* wz-ZnO with a cation-site Be concentration of 8.33%, (0001) film at +3% biaxial strain, one quasi-random Zn44Be4O48 cell, single domain: DFT-LDA (remark: the same calculation in r2SCAN+rVV10 missed its lab check) d33,f along the film normal 9.30 pm/V